wurtzite GaN (space group P63mc), Sb on Ga's site, charge +1, spin 1/2, about C3v symmetry, nucleus: Ga with 4 N at 1.93 to 1.97 Å, 5.16 Å from the atom with the most spin, mean of 3 alike
functional: HSE06
C_Q(⁶⁹Ga): 16.0 MHz
quadrupolar asymmetry parameter η_Q: 0.53
integrated spin magnetization in the atom's Voronoi volume: 0.005 electrons
p contribution to the site's PAW-sphere spin magnetisation: 0.002 electrons
N_d↑ − N_d↓ in the atom's PAW sphere: 0.001 electrons